Simulation summary

r2SCAN gives ScAu7Zn5 in Imm2, No. 44 an electrons per atom (filled shells, Sc 3d) of 1.9, a band centre from the Fermi level (filled shells, Sc 3d) of -2.48 eV, an electrons per atom (filled shells, Au 5d) of 9.8, a band centre from the Fermi level (filled shells, Au 5d) of -4.85 eV, an electrons per atom (filled shells, Zn 3d) of 10 and a band centre from the Fermi level (filled shells, Zn 3d) of -7.83 eV.
r2SCAN predicts that Sc3PSe2 in Immm has an electrons per atom (filled shells, Sc 3d) of 1.9, a band centre from the Fermi level (filled shells, Sc 3d) of -3.31 eV, an electrons per atom (filled shells, P 3p) of 4.1, a band centre from the Fermi level (filled shells, P 3p) of -3.69 eV, an electrons per atom (filled shells, Se 4p) of 4.8 and a band centre from the Fermi level (filled shells, Se 4p) of -4.94 eV.
r2SCAN+rVV10 gives C12H8Br2CoN4 in Pnnm, No. 58 an electrons per atom (filled shells, Co 3d) of 7.3, a band centre from the valence band top (filled shells, Co 3d) of -2.12 eV, an electrons per atom (filled shells, C 2p) of 2.5, a band centre from the valence band top (filled shells, C 2p) of -5.54 eV, an electrons per atom (filled shells, N 2p) of 3.4 and a band centre from the valence band top (filled shells, N 2p) of -4.45 eV.
r2SCAN predicts that PtVS2 in P63/mmc, No. 194 has an electrons per atom (filled shells, Pt 5d) of 8.8, a band centre from the Fermi level (filled shells, Pt 5d) of -2.80 eV, an electrons per atom (filled shells, V 3d) of 4.0, a band centre from the Fermi level (filled shells, V 3d) of -2.45 eV, an electrons per atom (filled shells, S 3p) of 4.4 and a band centre from the Fermi level (filled shells, S 3p) of -4.59 eV.
r2SCAN predicts that Ti2PdAl3 in P63/mmc, No. 194 has an electrons per atom (filled shells, Ti 3d) of 2.8, a band centre from the Fermi level (filled shells, Ti 3d) of -1.50 eV, an electrons per atom (filled shells, Pd 4d) of 9.3, a band centre from the Fermi level (filled shells, Pd 4d) of -4.25 eV, an electrons per atom (filled shells, Al 3p) of 2.5 and a band centre from the Fermi level (filled shells, Al 3p) of -3.53 eV.
r2SCAN predicts that Na2PtCl2F4 in C2/m, No. 12 has an electrons per atom (filled shells, Pt 5d) of 7.6, a band centre from the valence band top (filled shells, Pt 5d) of -3.35 eV, an electrons per atom (filled shells, Cl 3p) of 5.4, a band centre from the valence band top (filled shells, Cl 3p) of -1.74 eV, an electrons per atom (filled shells, F 2p) of 5.6 and a band centre from the valence band top (filled shells, F 2p) of -3.56 eV.
r2SCAN predicts that CuAgIn in Ima2, No. 46 has an electrons per atom (filled shells, In 5p) of 2.5 and a band centre from the Fermi level (filled shells, In 5p) of -3.60 eV.
r2SCAN gives Ba2ZnTaO6 in Fm-3m, No. 225 an electrons per atom (filled shells, Ba 5p) of 5.9, a band centre from the Fermi level (filled shells, Ba 5p) of -10.16 eV, an electrons per atom (filled shells, Zn 3d) of 9.9, a band centre from the Fermi level (filled shells, Zn 3d) of -4.65 eV, an electrons per atom (filled shells, Ta 5d) of 2.4 and a band centre from the Fermi level (filled shells, Ta 5d) of -3.24 eV.
r2SCAN+rVV10 gives MnMo2Se4S2 in Cc, No. 9 an electrons per atom (filled shells, S 3p) of 4.5 and a band centre from the valence band top (filled shells, S 3p) of -3.84 eV.
r2SCAN predicts that YNi2Cu10 in Fmmm, No. 69 has an electrons per atom (filled shells, Y 4d) of 2.3, a band centre from the Fermi level (filled shells, Y 4d) of -3.08 eV, an electrons per atom (filled shells, Ni 3d) of 9.0, a band centre from the Fermi level (filled shells, Ni 3d) of -1.72 eV, an electrons per atom (filled shells, Cu 3d) of 9.8 and a band centre from the Fermi level (filled shells, Cu 3d) of -3.09 eV.
r2SCAN+rVV10 gives Y8GaP3Te4 in R-3m, No. 166 an electrons per atom (filled shells, Y 4d) of 2.0, an electrons per atom (filled shells, Ga 4s) of 1.2, a band centre from the Fermi level (filled shells, Ga 4s) of -6.08 eV, an electrons per atom (filled shells, Ga 4p) of 2.6, a band centre from the Fermi level (filled shells, Ga 4p) of -1.13 eV and an electrons per atom (filled shells, P 3p) of 4.0.
r2SCAN predicts that ZrGa in Cmcm, No. 63 has an electrons per atom (filled shells, Zr 4d) of 3.0, a band centre from the Fermi level (filled shells, Zr 4d) of -1.51 eV, an electrons per atom (filled shells, Ga 4s) of 1.0, a band centre from the Fermi level (filled shells, Ga 4s) of -6.58 eV, an electrons per atom (filled shells, Ga 4p) of 2.4 and a band centre from the Fermi level (filled shells, Ga 4p) of -2.34 eV.
r2SCAN predicts that CsPt(HF2)F4 in C2, No. 5 has an electrons per atom (filled shells, Cs 5p) of 6.0, a band centre from the valence band top (filled shells, Cs 5p) of -5.27 eV, an electrons per atom (filled shells, Pt 5d) of 7.4, a band centre from the valence band top (filled shells, Pt 5d) of -3.20 eV, an electrons per atom (filled shells, H 1s) of 0.3 and a band centre from the valence band top (filled shells, H 1s) of -8.58 eV.
r2SCAN+rVV10 gives C14H12FNO2 in Pc, No. 7 an electrons per atom (filled shells, C 2p) of 2.7, a band centre from the valence band top (filled shells, C 2p) of -5.27 eV, an electrons per atom (filled shells, H 1s) of 0.7, a band centre from the valence band top (filled shells, H 1s) of -6.14 eV, an electrons per atom (filled shells, O 2p) of 4.4 and a band centre from the valence band top (filled shells, O 2p) of -4.89 eV.
r2SCAN gives Nd2Mn3Cu9P7 in P-6, No. 174 an electrons per atom (filled shells, Nd 5d) of 2.4, a band centre from the Fermi level (filled shells, Nd 5d) of -3.98 eV, an electrons per atom (filled shells, Mn 3d) of 5.6, a band centre from the Fermi level (filled shells, Mn 3d) of -3.56 eV, an electrons per atom (filled shells, Cu 3d) of 9.7 and a band centre from the Fermi level (filled shells, Cu 3d) of -3.89 eV.
r2SCAN+rVV10 gives Cs3Hg2PaSe6 in C2/m an electrons per atom (filled shells, Cs 5p) of 6.0, a band centre from the valence band top (filled shells, Cs 5p) of -8.29 eV, an electrons per atom (filled shells, Hg 5d) of 9.9, a band centre from the valence band top (filled shells, Hg 5d) of -6.21 eV, an electrons per atom (filled shells, Pa 6d) of 2.8 and an electrons per atom (filled shells, Pa 5f) of 1.7.
r2SCAN+rVV10 predicts that Bi2SeCl2 in C2/m has an electrons per atom (filled shells, Bi 6s) of 2.0, a band centre from the valence band top (filled shells, Bi 6s) of -10.51 eV, an electrons per atom (filled shells, Bi 6p) of 2.4, an electrons per atom (filled shells, Se 4p) of 4.5, a band centre from the valence band top (filled shells, Se 4p) of -3.00 eV and an electrons per atom (filled shells, Cl 3p) of 5.5.
r2SCAN predicts that GdYO3 in Pnma, No. 62 has an electrons per atom (filled shells, Gd 5d) of 1.2, a band centre from the valence band top (filled shells, Gd 5d) of -1.86 eV, an electrons per atom (filled shells, Gd 4f) of 7.1, a band centre from the valence band top (filled shells, Gd 4f) of -2.27 eV, an electrons per atom (filled shells, Y 4d) of 1.2 and a band centre from the valence band top (filled shells, Y 4d) of -2.00 eV.
r2SCAN+rVV10 gives C2H5CuINS in P31c an electrons per atom (filled shells, C 2p) of 2.7, a band centre from the valence band top (filled shells, C 2p) of -6.41 eV, an electrons per atom (filled shells, S 3p) of 4.4, a band centre from the valence band top (filled shells, S 3p) of -3.90 eV, an electrons per atom (filled shells, I 5p) of 5.6 and a band centre from the valence band top (filled shells, I 5p) of -2.30 eV.
r2SCAN predicts that Sc4C2SbS in P-6m2 has an electrons per atom (filled shells, Sb 5p) of 3.6, a band centre from the Fermi level (filled shells, Sb 5p) of -3.06 eV, an electrons per atom (filled shells, S 3p) of 4.8 and a band centre from the Fermi level (filled shells, S 3p) of -4.24 eV.
r2SCAN gives TiRh3 in Pm-3m an electrons per atom (filled shells, Ti 3d) of 2.7, a band centre from the Fermi level (filled shells, Ti 3d) of -2.37 eV, an electrons per atom (filled shells, Rh 4d) of 8.2 and a band centre from the Fermi level (filled shells, Rh 4d) of -2.83 eV.
r2SCAN predicts that Mg2IrGe2 in P4/mbm has an electrons per atom (filled shells, Ir 5d) of 8.3, a band centre from the Fermi level (filled shells, Ir 5d) of -2.69 eV, an electrons per atom (filled shells, Ge 4s) of 1.5, a band centre from the Fermi level (filled shells, Ge 4s) of -9.23 eV, an electrons per atom (filled shells, Ge 4p) of 3.5 and a band centre from the Fermi level (filled shells, Ge 4p) of -3.57 eV.
r2SCAN predicts that YNb2Fe9 in R-3m, No. 166 has an electrons per atom (filled shells, Y 4d) of 2.4, a band centre from the Fermi level (filled shells, Y 4d) of -2.43 eV, an electrons per atom (filled shells, Nb 4d) of 4.3, a band centre from the Fermi level (filled shells, Nb 4d) of -2.56 eV, an electrons per atom (filled shells, Fe 3d) of 6.8 and a band centre from the Fermi level (filled shells, Fe 3d) of -2.51 eV.
r2SCAN gives BaSrYNbO6 in F-43m, No. 216 an electrons per atom (filled shells, O 2p) of 5.1 and a band centre from the valence band top (filled shells, O 2p) of -1.74 eV.
r2SCAN gives Ti8GaGe2 in C2/m, No. 12 an electrons per atom (filled shells, Ti 3d) of 2.9, a band centre from the Fermi level (filled shells, Ti 3d) of -1.43 eV, an electrons per atom (filled shells, Ga 4s) of 1.2, a band centre from the Fermi level (filled shells, Ga 4s) of -6.94 eV, an electrons per atom (filled shells, Ga 4p) of 2.8 and a band centre from the Fermi level (filled shells, Ga 4p) of -2.47 eV.
r2SCAN predicts that Ti5WIr4 in P4/mmm, No. 123 has an electrons per atom (filled shells, Ti 3d) of 2.8, a band centre from the Fermi level (filled shells, Ti 3d) of -2.87 eV, an electrons per atom (filled shells, W 5d) of 5.2, a band centre from the Fermi level (filled shells, W 5d) of -2.02 eV, an electrons per atom (filled shells, Ir 5d) of 8.0 and a band centre from the Fermi level (filled shells, Ir 5d) of -3.89 eV.
r2SCAN predicts that Ni2Pt in Pnma, No. 62 has an electrons per atom (filled shells, Ni 3d) of 8.7, a band centre from the Fermi level (filled shells, Ni 3d) of -2.19 eV, an electrons per atom (filled shells, Pt 5d) of 9.0 and a band centre from the Fermi level (filled shells, Pt 5d) of -3.87 eV.
r2SCAN predicts that CuGa3Cr8Se16 in P-4m2, No. 115 has an electrons per atom (filled shells, Cu 3d) of 9.7, a band centre from the Fermi level (filled shells, Cu 3d) of -2.44 eV, an electrons per atom (filled shells, Ga 4s) of 1.1, a band centre from the Fermi level (filled shells, Ga 4s) of -8.16 eV, an electrons per atom (filled shells, Ga 4p) of 1.6 and an electrons per atom (filled shells, Cr 3d) of 4.7.
r2SCAN+rVV10 predicts that Rb2PoSe4 in C2/m, No. 12 has an electrons per atom (filled shells, Rb 4p) of 6.0, a band centre from the valence band top (filled shells, Rb 4p) of -10.89 eV, an electrons per atom (filled shells, Po 6p) of 3.7, a band centre from the valence band top (filled shells, Po 6p) of -2.58 eV, an electrons per atom (filled shells, Se 4p) of 4.5 and a band centre from the valence band top (filled shells, Se 4p) of -2.49 eV.
r2SCAN gives ScMn6Sn4Ge2 in P6/mmm, No. 191 an electrons per atom (filled shells, Sn 5p) of 2.9, a band centre from the Fermi level (filled shells, Sn 5p) of -3.50 eV, an electrons per atom (filled shells, Ge 4s) of 1.5, a band centre from the Fermi level (filled shells, Ge 4s) of -9.37 eV, an electrons per atom (filled shells, Ge 4p) of 3.3 and a band centre from the Fermi level (filled shells, Ge 4p) of -3.64 eV.
r2SCAN+rVV10 predicts that Pd5IrSe12 in C2/m, No. 12 has an electrons per atom (filled shells, Pd 4d) of 8.7, a band centre from the Fermi level (filled shells, Pd 4d) of -4.04 eV, an electrons per atom (filled shells, Ir 5d) of 7.6, a band centre from the Fermi level (filled shells, Ir 5d) of -2.78 eV, an electrons per atom (filled shells, Se 4p) of 4.3 and a band centre from the Fermi level (filled shells, Se 4p) of -3.39 eV.
r2SCAN predicts that BaIn3Ga in Cmcm has an electrons per atom (filled shells, Ba 5p) of 5.9, a band centre from the Fermi level (filled shells, Ba 5p) of -14.22 eV, an electrons per atom (filled shells, In 5s) of 1.1, a band centre from the Fermi level (filled shells, In 5s) of -5.68 eV, an electrons per atom (filled shells, In 5p) of 2.2 and a band centre from the Fermi level (filled shells, In 5p) of -3.07 eV.